Computed values

At the CCSD(T)//ωB97X-D3(BJ) level, the gas-phase formation of MoO₂BrCl and Al(CH₃)₂Br from MoO₂Br₂ and Al(CH₃)₂Cl via ligand exchange (remark: not checked against measurements) shows an enthalpy of reaction at 298 K of 7.9 kJ mol⁻¹.

According to PBEsol on r2SCAN geometries, a single Ag atom inserted into the a-Si:H network at 10 at.% H (Fermi level at mid-gap) (remark: not checked against measurements; a learned potential made the glass; no lower charge was tried) has a charge state with the lowest formation energy of -1 e.

According to r2SCAN with HSE06 band edges, Zr-site Co in monoclinic ZrO₂ in P2₁/c, No. 14 (in the growth that favours it most, with chemical potentials relative to the elements of -1.77 eV for Co and -9.04 eV for Zr) (remark: not checked against measurements) has a defect formation energy ΔHD,q (q = -3, EF = EV) of 11.69 eV and a defect formation enthalpy with the Fermi energy at midgap of 1.35 eV.

According to HSE06 on r2SCAN geometries, an In atom (neighbours O at 2.02, 2.11, 2.11, 2.18 and 2.34 Å; nearest metal Ga at 2.90 Å; 2.34 Å from the defect) at an O vacancy (charge +1; the missing O was bonded to 3 In and 1 Zn; nearest metals Zn at 1.8 Å, In at 2.0 Å, In at 2.3 Å, In at 2.5 Å and Ga at 3.6 Å) in a-InGaZnO₄ (remark: not checked against measurements; a learned potential made the glass; this method's Ga and In couplings were 30 to 70% too small in two measured radicals; the isotropic part lacks core polarization; this form is never the stable one in HSE06) has an isotropic hyperfine parameter a for In-115 of 289 MHz, a principal value of A(¹¹⁵In) with the smallest magnitude of 272 MHz, a ¹¹⁵In A-tensor principal value (middle by absolute value) of 273 MHz and a principal hyperfine parameter Aii of ¹¹⁵In (largest in magnitude) of 322 MHz.

According to transition-state theory on HSE06-D3(BJ)//r2SCAN+rVV10, the reaction MoCl5 → MoCl4* + Cl* at a full inhibitor layer of bis(dimethylamino)dimethylsilane (bound by SiMe2(NMe2)2 + H* → SiC4H12N* + C2H7N; 1.8 per nm²), less one molecule per cell, on amorphous Al₂O₃ surface bearing 7.2 OH groups per nm² (1.11 nm² cell, gas at 10 Pa) (remark: not checked against measurements; its electronic state is in doubt; one patch of a glass that a learned potential made; the product can fall back, so it assumes a further step that takes 1 s; the slab has a lower form; with estimated vibrations) has a log₁₀ of the net reaction rate per surface site (s⁻¹) at 250 °C, side reactions ignored of -1.9, a log₁₀ of the net reaction rate per surface site (s⁻¹) at 400 °C, side reactions ignored of -1.9 and a log₁₀ of the net reaction rate per surface site (s⁻¹) at 550 °C, side reactions ignored of -3.9.

At the r²SCAN level, a complex of a single vacancy and Cl in an interstitial position in c-Si (in its lowest form at each charge) (remark: the spin is unsure) shows a ΔV_rel (q = +1, EF = EV) of 10.6 Å³, a relaxation volume at charge +1, Fermi level at the bottom of the conduction band of 7.8 Å³, a minimum dE_f/dε over defect orientations for biaxial tensile strain in the (001) plane, q = +1, EF at the VBM of -104 meV/%, an upper bound over defect orientations of the formation energy change per unit tensile biaxial strain in the (001) plane, charge +1, Fermi level at VBM of -36 meV/%, a strain sensitivity of the defect formation energy under [110] uniaxial tensile stress, signed minimum over orientations (q = +1, Fermi level at VBM) of -49 meV/% and an upper limit over orientations of the formation energy vs. tensile strain slope, uniaxial stress along [110], charge +1, Fermi energy at the valence band edge of 4 meV/%.

At the ωB97X-D3(BJ) level, gaseous TeOF4 (name: tetrafluorooxotellurium) shows a ZPVE of 0.344 eV, a minimum harmonic frequency ω_min of 92 cm-1 and a highest harmonic vibrational frequency of 944 cm-1.

According to transition-state theory on r2SCAN+rVV10, Au/Al(111) (single adatom) (remark: this method missed its lab check on barriers; only a scale, as the barrier is under 3 kT) has a single-path hopping rate in the most favourable direction at 250 °C of 7.2e+10 s⁻¹ and a single-path hopping rate in the most favourable direction at 400 °C of 1.4e+11 s⁻¹.